With GGA-PBEsol, we obtain for Ta2WCo9 (R3m) (+0.75% uniaxial strain along [0001]) an average lateral strain of -0.173 %.

Calculations on Zr3Mo2AlN6 (P3m1) (+1.5% uniaxial strain along [0001]) with GGA-PBEsol yield an average lateral strain of -0.390 %.

With LDA, we obtain for ordered Mg0.75Zn0.25O (P4/mmm) (-4.5% uniaxial strain along [001]) an average lateral strain of 1.382 %.

Calculations on SiGe (R-3m) (+1.5% uniaxial strain along [0001]) with LDA yield an average lateral strain of -0.249 %.

With GGA-PBEsol, we obtain for ordered ScIn0.5Ga0.5O3 (R3) (+1.2% uniaxial strain along [11-20]) an average lateral strain of -0.401 %.

With GGA-PBEsol, we obtain for Mn3ZnF8 (P-42m) (-1.2% uniaxial strain along [001]) an average lateral strain of 0.379 %.

Calculations on Heusler AuCuZn2 (+1% uniaxial strain along [111]) with GGA-PBE (remark: doubtful) yield an average lateral strain of -0.388 %.

Calculations on α-LiAlO2 (R-3m) (+0.8% uniaxial strain along [1-100]) with GGA-PBE yield an average lateral strain of -0.131 %.